With r2SCAN, we obtain for La₄CmN₅ [I4, no. 79] an in-plane electron effective mass m*ab of 0.18 m0 and a c-axis electron effective mass of 1.4 m0.
With r2SCAN, we obtain for In₄RuSr [Pmma, no. 51] a strontium electric field gradient (Vzz) of -4.41 ×10²¹ V/m², an EFG asymmetry parameter η at the Sr site of 0.87, a modulus of the strontium nuclear quadrupole coupling e²Qq/h of 32.6 MHz, a highest pure quadrupole resonance frequency of strontium of 5.08 MHz, a ruthenium electric field gradient (Vzz) of 2.03 ×10²¹ V/m² and an EFG asymmetry parameter η at the Ru site of 0.92.
Calculations on SrCa2Ag [Pnma] with r2SCAN yield an atomic volume of 36.8 Å³ per atom.
Calculations on CeCsS₂F [P2₁/m, no. 11] with r2SCAN+rVV10 yield a fluorine electric field gradient (Vzz) of 1.78 ×10²¹ V/m² and an EFG asymmetry parameter η at the F site of 0.18.